Computed values

BEEF-vdW predicts that CrMn3Te8 (space group R-3m) has a DOS near E_F (about ±0.4 eV) of 0.491 states/eV per atom, a spin polarization near the Fermi level of 15.61 % and a largest single-site spin moment (m_max) of 3.116 μ_B.